Simulation summary

Sr3Al2As3P in C2, No. 5 was studied in LDA (remark: doubtful: it includes the strain energy of another functional's geometry), where its formation energy per atom equals -1.01 eV/atom.